Simulation summary

Q: What does r2SCAN give for YCuO2 in C2/m, no. 12?
A: The max. Γ phonon freq. (computed cell) is 679.4 1/cm.

Q: What does PBEsol give for ordered Ta0.5Nb0.5CoSi in P-4m2, no. 115?
A: The max. Γ phonon freq. (computed cell) is 379.5 1/cm and the enthalpy of mixing ΔH_mix from the F-43m end members NbCoSi and TaCoSi is -0.315 meV per atom.

Q: What does r2SCAN give for LaCoPtAs2 in I-4m2 (remark: doubtful)?
A: The max. Γ phonon freq. (computed cell) is 230.4 1/cm.

Task: estimate the PET-OMat-S (machine-learned potential) result for MnTiF6 in P-1, no. 2.
Answer: max. Γ phonon freq. (computed cell) 616.6 1/cm

Task: estimate the PBEsol result for Ga3BN4 in Cm, no. 8.
Answer: max. Γ phonon freq. (computed cell) 822.1 1/cm

Q: What does HSE06+D3 give for fluorite-type BaBr2?
A: The max. Γ phonon freq. (computed cell) is 120.2 1/cm.

Task: estimate the SevenNet-l3i5+D3(BJ) (machine-learned potential) result for H8N2IBr in P4mm, no. 99.
Answer: max. Γ phonon freq. (computed cell) 3109 1/cm and enthalpy of mixing ΔH_mix from the P4/nmm end members H4NI and H4NBr 2.884 meV per atom

Task: estimate the HSE06 result for Cs2CdSe2 in Ibam.
Answer: max. Γ phonon freq. (computed cell) 183.8 1/cm

Q: What does MACE-MPA-0 (machine-learned potential) give for Y2Co2In in Immm, no. 71?
A: The max. Γ phonon freq. (computed cell) is 231.5 1/cm.

Q: What does r2SCAN give for Mg3ZnHg2O6 in Pm, no. 6?
A: The max. Γ phonon freq. (computed cell) is 699.3 1/cm and the enthalpy of mixing ΔH_mix from the R-3m end members Zn2HgO3 and Mg2HgO3 is -1.057 meV per atom.

Task: estimate the r2SCAN result for Hg3ZnSTe3 in Amm2.
Answer: max. Γ phonon freq. (computed cell) 216.8 1/cm

Task: estimate the r2SCAN+D3(BJ) result for Hf3GeO8 in I-42m.
Answer: max. Γ phonon freq. (computed cell) 776.3 1/cm

Q: What does r2SCAN give for CaMg7Se8 in F-43m, no. 216?
A: The max. Γ phonon freq. (computed cell) is 312.2 1/cm and the enthalpy of mixing ΔH_mix from the F-43m end members MgSe and CaSe is 22.18 meV per atom.

Q: What does r2SCAN give for K2MgBr2I2 in I4/mmm, no. 139?
A: The max. Γ phonon freq. (computed cell) is 214.2 1/cm.

Task: estimate the PBEsol result for ordered Si1.5Ge1.5N4 in Cc, no. 9.
Answer: max. Γ phonon freq. (computed cell) 979.5 1/cm and enthalpy of mixing ΔH_mix from the P31c end members Si3N4 and Ge3N4 0.537 meV per atom

Q: What does PBE0 give for SrCa2P2 in P-3m1, no. 164?
A: The max. Γ phonon freq. (computed cell) is 273.2 1/cm.

Task: estimate the HSE06 result for ZnGa2Se2S2 in C2, no. 5.
Answer: max. Γ phonon freq. (computed cell) 342.4 1/cm and enthalpy of mixing ΔH_mix from the I-42m end members ZnGa2Se4 and ZnGa2S4 4.022 meV per atom

Task: estimate the HSE06 result for Rh2Bi2SeS in P21.
Answer: max. Γ phonon freq. (computed cell) 312.5 1/cm and enthalpy of mixing ΔH_mix from the P213 end members RhBiSe and RhBiS 8.991 meV per atom

Q: What does rev-vdW-DF2 give for SrH2SeS in P3m1?
A: The max. Γ phonon freq. (computed cell) is 2559 1/cm and the enthalpy of mixing ΔH_mix from the P-3m1 end members SrH2S2 and SrH2Se2 is 1.353 meV per atom.

Q: What does PBEsol give for Tl3VSe2S2 in Fmm2, no. 42?
A: The max. Γ phonon freq. (computed cell) is 471.3 1/cm and the enthalpy of mixing ΔH_mix from the I-43m end members Tl3VS4 and Tl3VSe4 is -1.888 meV per atom.

Task: estimate the PBEsol result for MgHg4O5 in I-4.
Answer: max. Γ phonon freq. (computed cell) 498.0 1/cm

Task: estimate the PBEsol result for KCdCl2Br in P4/mmm.
Answer: max. Γ phonon freq. (computed cell) 274.3 1/cm

Task: estimate the r2SCAN result for SrMn2P2 in Fmmm, no. 69 (remark: doubtful).
Answer: max. Γ phonon freq. (computed cell) 376.7 1/cm

Q: What does HISS give for ordered In0.5Ga0.25Al0.25As in Pm, no. 6?
A: The max. Γ phonon freq. (computed cell) is 363.3 1/cm and the enthalpy of mixing ΔH_mix from the Amm2 end members In3AlAs4 and Ga3AlAs4 is 19.67 meV per atom.

Task: estimate the PET-OMat-S (machine-learned potential) result for ordered ScAgAl0.5In0.5 in Pm, no. 6.
Answer: max. Γ phonon freq. (computed cell) 257.0 1/cm and enthalpy of mixing ΔH_mix from the P-6m2 end members ScAgIn and ScAgAl 12.86 meV per atom

Task: estimate the PET-OMat-S (machine-learned potential) result for GdCo2Si2 in P4/mmm (on the lattice of GdIr2Si2).
Answer: max. Γ phonon freq. (computed cell) 323.6 1/cm

Q: What does SevenNet-0 (machine-learned potential) give for CuNiO2 in Pmmm?
A: The max. Γ phonon freq. (computed cell) is 466.0 1/cm.

Task: estimate the PBEsol result for Mg3ZnCd2Cl6 in C2/m, no. 12 (remark: doubtful: it relaxed to a cell whose proportions differ from the given one's by over 8%).
Answer: max. Γ phonon freq. (computed cell) 374.8 1/cm and enthalpy of mixing ΔH_mix from the R-3m end members MgCdCl2 and MgZnCl2 -0.361 meV per atom

Task: estimate the r2SCAN result for RbCrS2 in R3m, no. 160.
Answer: max. Γ phonon freq. (computed cell) 332.1 1/cm and highest spin magnetic moment among all atomic sites 2.982 μ_B

Task: estimate the r2SCAN result for SrHfO3 in C2/m.
Answer: max. Γ phonon freq. (computed cell) 661.3 1/cm

Q: What does HSE06 give for rock-salt ScP in Fm-3m?
A: The max. Γ phonon freq. (computed cell) is 326.7 1/cm.

Q: What does PBEsol give for PbHg2ZnS4 in Pmm2?
A: The max. Γ phonon freq. (computed cell) is 310.0 1/cm.